DFT results

* HfO2: monoclinic HfO2 with 3 H added, in charge state +1, structure 31de1d: PBEsol energy from the start -0.76 eV
* Si: the Si(001) surface with 1 P and 2 H added, and 2 Si removed, structure 0fdbfa: PBEsol energy from the start 0.05 eV